Computed values

- monoclinic HfO2 [P21/c], Mo on Hf's site, net spin 2 μB at charge -2 and 1 μB at charge -3: DFT-r2SCAN (remark: one charge is never the lowest (negative U); one charge would lose its carrier to a band) mass-weighted atomic displacement between the relaxed -2 and -3 charge states 4.70 amu^½ Å, peak atomic displacement for the -2/-3 charge-state pair 0.39 Å